DFT results

crystal  symmetry  case  functional  result
ordered Sn0.375Si0.125Ge0.5  R3, rhombohedral  (0001) plane strained biaxially by +2%, remaining dimensions unchanged  DFT (r2SCAN)  D(E) averaged from about 0.2 eV below to about 0.2 eV above EF 0.289 states/eV per atom; total energy per atom referenced to zero strain 6.649 meV atom⁻¹; average in-plane stress (σxx + σyy)/2 (tensile > 0) 2.234 GPa
LiAg2Pb  Fm-3m, cubic  -  PBEsol+D3(BJ)  D(E) averaged from about 0.2 eV below to about 0.2 eV above EF 0.254 states/eV per atom; average Fermi velocity 9.685 10⁵ m/s
HfNbO4  P-4m2, tetragonal  -  MS2  D(E) averaged from about 0.2 eV below to about 0.2 eV above EF 0.671 states/eV per atom
Au5Sn  R32, rhombohedral  ε_[1-100] = -1.5%, uniaxial  SCAN  D(E) averaged from about 0.2 eV below to about 0.2 eV above EF 0.273 states/eV per atom